At the r2SCAN level, Ca4BiO4 (space group I4/mmm) shows a Bi EFG Vzz of 53.46 10²¹ V/m², a bismuth quadrupole asymmetry parameter of 0.00 and a highest pure quadrupole resonance frequency of bismuth-209 of 90.9 MHz.

At the r2SCAN level, Ca7Bi3O2 (space group No. 65) shows a Bi EFG Vzz of -7.75 10²¹ V/m², a bismuth quadrupole asymmetry parameter of 0.06 and a highest pure quadrupole resonance frequency of bismuth-209 of 13.2 MHz.

According to r2SCAN, Ca2BiO (space group I4/mcm) has a Bi EFG Vzz of 107.06 10²¹ V/m², a bismuth quadrupole asymmetry parameter of 0.00 and a highest pure quadrupole resonance frequency of bismuth-209 of 182.1 MHz.

According to r2SCAN, BaCa2Bi3 (space group No. 47) has a Bi EFG Vzz of 98.43 10²¹ V/m², a bismuth quadrupole asymmetry parameter of 0.22 and a highest pure quadrupole resonance frequency of bismuth-209 of 166.7 MHz.